Within BEEF-vdW on rescaled rev-vdW-DF2 geometries, Ge in place of one Si atom in the top plane of the Si/Ti-terminated TiSi(210) surface (axes b < c < a) (remark: the same calculation in rev-vdW-DF2 missed its lab check on pure metals) is found to have a substitution energy of Ge for Si relative to bulk Ge and bulk Si of -0.15 eV and an energy of segregation from the corresponding site 5.0 Å deep to this site (negative if favorable) of -0.66 eV.
Within r2SCAN+rVV10 on rescaled rev-vdW-DF2 geometries, H substituting for one N atom 4.8 Å below the N-terminated (101̄1) surface of TaN in the ε phase (remark: the same calculation in rev-vdW-DF2 missed its lab check on pure metals) is found to have a substitution energy (H taken from gaseous ½ H2, N returned to gaseous NH3 minus 3/2 H2) of 3.10 eV.
Sc in place of one Ti atom 4.7 Å below the Si-terminated C54-TiSi2(111) surface (axes a < b < c) was studied in BEEF-vdW on rescaled rev-vdW-DF2 geometries (remark: the same calculation in rev-vdW-DF2 missed its lab check on pure metals; the clean surface is partly reconstructed), where its substitution energy of Sc for Ti relative to bulk Sc and bulk Ti equals 0.72 eV.
Within rev-vdW-DF2, one Ir_N substitutional defect at 4.3 Å depth under the TiN(100) surface (remark: this method missed its lab check on pure metals) is found to have a ΔE_sub for Ir replacing N, bulk Ir and gas-phase NH₃ − 3/2 H₂ references of 7.21 eV.
Within BEEF-vdW on rescaled rev-vdW-DF2 geometries, Si-terminated hexagonal MoSi₂(101̄1) with one Mo atom 1.7 Å below the surface replaced by Ag (relaxed Ag position: off-site) (remark: the same calculation in rev-vdW-DF2 missed its lab check on pure metals) is found to have a substitution energy of Ag for Mo relative to bulk Ag and bulk Mo of 2.24 eV and an energy of segregation from the corresponding site 4.6 Å deep to this site (negative if favorable) of -1.41 eV.
Within BEEF-vdW on rescaled rev-vdW-DF2 geometries, a substitutional Ni impurity at a lattice site 4.6 Å beneath the (100) surface of Mo (remark: the same calculation in rev-vdW-DF2 missed its lab check on pure metals; run without spin, though it may be magnetic) is found to have a ΔE_subst with ferromagnetic Ni(s) as source and Mo(s) as sink of 0.88 eV.
Within RPBE on rescaled rev-vdW-DF2 geometries, the Rh_Ti defect 5.1 Å beneath the Si/Ti-terminated (0001) surface of Ti₅Si₃ (remark: the same calculation in rev-vdW-DF2 missed its lab check on pure metals) is found to have a substitution energy of Rh for Ti relative to bulk Rh and bulk Ti of 0.36 eV.
Within BEEF-vdW on rescaled rev-vdW-DF2 geometries, In in place of one Al atom in the top plane of the Al/Ru-terminated RuAl(110) surface (remark: the same calculation in rev-vdW-DF2 missed its lab check on pure metals) is found to have a substitutional impurity formation energy (μ_In set by gaseous InH₃ minus 3/2 H₂, μ_Al by bulk solid Al) of -1.32 eV and an energy of segregation from the corresponding site 4.2 Å deep to this site (negative if favorable) of -1.45 eV.
Within BEEF-vdW on rescaled rev-vdW-DF2 geometries, a substitutional Rh impurity at a lattice site 3.9 Å beneath the (100) surface of Pd (remark: the same calculation in rev-vdW-DF2 missed its lab check on pure metals) is found to have a substitution energy of Rh for Pd relative to bulk Rh and bulk Pd of 0.28 eV.
Sc substituting for one Si atom in the top layer of the Co/Si-terminated CoSi(100) surface was studied in rev-vdW-DF2 (remark: this method missed its lab check on pure metals; the clean slab may be magnetic), where its substitution energy of Sc for Si relative to bulk Sc and bulk Si equals -0.30 eV.
a substitutional Ir impurity at a lattice site 5.2 Å beneath the (110) surface of Rh was studied in RPBE on rescaled rev-vdW-DF2 geometries (remark: the same calculation in rev-vdW-DF2 missed its lab check on pure metals), where its substitution energy of Ir for Rh relative to bulk Ir and bulk Rh equals -0.06 eV.
the Nb_Si defect 5.0 Å beneath the Ni/Si-terminated (010) surface of NiSi (indexed with b < a < c) was studied in BEEF-vdW on rescaled rev-vdW-DF2 geometries (remark: the same calculation in rev-vdW-DF2 missed its lab check on pure metals), where its substitution energy of Nb for Si relative to bulk Nb and bulk Si equals 1.87 eV.